Simulation summary

HSE06@PBE predicts that GaBP2 (11-20) [P3m1] (7.0-Å-thick slab) has a calculated energy gap of 1.68 eV.
PBE+D3(BJ) predicts that a free-standing 2D crystal of Hg3AsSe3SI [P6_3mc] (layer count 3) has a cleaving energy of 0.46 J m-2.
PBEsol gives HfMoN2 [P-6m2] a lowest zone-center optical phonon frequency (negative if imaginary) of 155.3 cm-1.
r²SCAN+D3(BJ) predicts that a free-standing 2D crystal of BiSb3Se3Te3 [Cm] (1L) has a CBM depth below vacuum of 4.52 eV.
LDA predicts that ordered Hf0.5Ti0.5N (010) [Pmmn] (8.7-Å-thick slab) has an electronic density of states near the Fermi level (within about 0.2 eV) of 0.415 states/eV per atom.
PBEsol gives a (101) surface slab of TiH2 (roughly 8 angstroms thick) a work function of 4.22 eV.
PET-OMat-S (machine-learned potential) gives the (11-20) surface of NaSnP [P63mc] (5.9 Å film) a surface energy of 0.51 J m-2.
MACE-MPA-0 (machine-learned potential) gives BiSbP2O10 [P-1] a bulk modulus B0 of 64 GPa.
PBE predicts that Se at the S position (site 2 of 5) in a sheet of ordered Hf0.4Zr0.6S2 (sublattice concentration 1/20) has a substitution energy of 0.34 eV.
LDA gives SnSi2Ge3 (010) [Imm2] (slab thickness 18.2 Å, H-passivated) (remark: doubtful: it includes the strain energy of another functional's geometry) a surface energy referenced to the bulk and molecular H2 of 0.100 J m-2.
HSE06@PBE gives a free-standing 2D crystal of Bi3SbSe2Te4 [Pm] (1L) (remark: doubtful) an ionization potential (IP) of 5.44 eV.
PET-OMat-S (machine-learned potential) predicts that ordered Mg0.5Zn0.5O (11-20) [R3m] (8.1-Å-thick slab) has a surface energy of 1.12 J m-2.